PET-OMAD-S (machine-learned potential) gives Ca2Sr5 (C2/c, #15) a G_Hill of 6.64 GPa, a Young's modulus E in the Hill approximation of 17.06 GPa, a Poisson's ratio (Voigt–Reuss–Hill average) of 0.284, a speed of sound (longitudinal, polycrystalline) of 2.948 km s⁻¹, a transverse acoustic velocity vT in polycrystalline form of 1.619 km s⁻¹ and an elastic Debye temperature θD of 147.3 K. r2SCAN meta-GGA gives ordered CaSnSe0.5S1.5 (I4/mmm, #139) a G_Hill of 33.02 GPa, a Young's modulus E in the Hill approximation of 83.33 GPa, a mixing energy relative to CaSnS2 and CaSnSe2 in the P4/mmm structure of 4.245 meV atom⁻¹, a Poisson's ratio (Voigt–Reuss–Hill average) of 0.262, a speed of sound (longitudinal, polycrystalline) of 4.970 km s⁻¹ and a transverse acoustic velocity vT in polycrystalline form of 2.824 km s⁻¹.